Calculated properties

Q: What does r²SCAN+U give for AgCuInF$_6$ (space group C2/c, monoclinic)?
A: The electric field gradient V$_{zz}$ at In is 5.77 ×10²¹ V/m², the EFG asymmetry (In) is 0.39, the In NQCC (absolute value) is 108 MHz and the highest NQR transition frequency for In is 17.7 MHz.

Task: estimate the r²SCAN result for Ra3Pb(SO4)4 (space group Pm).
Answer: electric field gradient V$_{zz}$ at Pb -7.91 ×10²¹ V/m² and EFG asymmetry (Pb) 0.46

Q: What does r²SCAN give for Mg3Ru2PdSn3 (space group P-62m)?
A: The electric field gradient V$_{zz}$ at Sn is 10.4 ×10²¹ V/m² and the EFG asymmetry (Sn) is 0.29.

Q: What does r²SCAN give for Ra4GdIr3O12 (space group R-3m)?
A: The electric field gradient V$_{zz}$ at Gd is 2.07 ×10²¹ V/m², the EFG asymmetry (Gd) is 0.01, the Gd NQCC (absolute value) is 63.4 MHz and the highest NQR transition frequency for Gd is 31.7 MHz.

Q: What does r²SCAN give for MgPd$_4$Bi (space group C2/m, monoclinic)?
A: The electric field gradient V$_{zz}$ at Mg is 1.20 ×10²¹ V/m², the EFG asymmetry (Mg) is 0.37, the Mg NQCC (absolute value) is 5.78 MHz, the highest NQR transition frequency for Mg is 1.69 MHz, the electric field gradient V$_{zz}$ at Bi is 5.63 ×10²¹ V/m² and the EFG asymmetry (Bi) is 0.54.

Task: estimate the r²SCAN result for CsUO$_3$F (space group P2$_1$/m, monoclinic).
Answer: electric field gradient V$_{zz}$ at Cs -10.5 ×10²¹ V/m², EFG asymmetry (Cs) 0.60, Cs NQCC (absolute value) 0.868 MHz, highest NQR transition frequency for Cs 0.179 MHz, electric field gradient V$_{zz}$ at U -61.7 ×10²¹ V/m² and EFG asymmetry (U) 0.72

Task: estimate the r²SCAN result for NaTl(SeO$_4$)$_2$ (space group C2/m, monoclinic).
Answer: electric field gradient V$_{zz}$ at Na -0.95 ×10²¹ V/m², EFG asymmetry (Na) 0.40, Na NQCC (absolute value) 2.39 MHz, highest NQR transition frequency for Na 1.22 MHz, electric field gradient V$_{zz}$ at Tl -5.19 ×10²¹ V/m² and EFG asymmetry (Tl) 0.63

Task: estimate the r²SCAN result for V$_5$Ru$_6$Si (space group P2/m, monoclinic).
Answer: electric field gradient V$_{zz}$ at Si -0.96 ×10²¹ V/m² and EFG asymmetry (Si) 0.75